DFT results

Nb4SbSe8 (F-43m), (001) surface, 10.6 Å film / PBEsol / density of states within about 0.2 eV of the Fermi energy 0.550 states/eV per atom
Ti3GaC (C2/m), Mg substituting for Ti (next to 1 C), 1 in 18 / r2SCAN / ΔE_sub 1.20 eV